Computed values

With TASK on r2SCAN+rVV10 geometries, we obtain for V-doped 2H-MoS2 (P63/mmc) with 3.12% of Mo sites substituted (5.8×10²⁰ cm⁻³) (ordered uncharged dopants in a bulk layered crystal, r2SCAN+rVV10-optimized lattice of the undoped material, spin-orbit effects ignored) (remark: not checked against measurements) an energy of the conduction valley at K relative to the valley between Γ and K (undoped host) of -0.072 eV and a change on doping in the energy of the conduction valley at K relative to the valley between Γ and K of -0.012 eV.